Simulation summary

diyttrium trisulfide (Pnma, #62), As(S) defect (5-fold site), x_As = 8.33% by DFT-LDA (remark: doubtful) → total spin magnetic moment of the cell 0.371 Bohr magnetons, highest spin moment of any atom 0.101 Bohr magnetons
AgSbGa2S5, Ru substituting for Sb in a sheet, 1 in 4 by r2SCAN meta-GGA (remark: doubtful) → E_vac − E_F 3.99 eV
intermetallic Pd8AuSn2 (C2/m, #12), (110) surface plane, 7.8 Å slab by SOGGA → density of electronic states g(E) within roughly 0.2 eV on either side of the Fermi level 0.512 states/eV per atom
intermetallic PtAg2Cu5 (Cm, #8) by EAM (force field) → atomic volume 13.7 Å³/atom
intermetallic LaAgInGa (F-43m, #216), (110) surface plane, 12.6 Å slab by WC → E_vac − E_F 3.59 eV
barium silver hafnium selenide (BaAg2HfSe4) (I222, #23), (001) surface plane, 12.7 Å slab by rMS-RPBEl (remark: doubtful: it includes the strain energy of another functional's geometry) → surface energy γ 0.09 J m⁻²
Ti3PtC2 (P63/mmc) by HISS → density of electronic states g(E) within roughly 0.4 eV on either side of the Fermi level 0.363 states/eV per atom
LiC2HO2 (P-1, #2), (010) surface plane, 9.4 Å slab by r2SCAN meta-GGA → surface energy γ 0.33 J m⁻²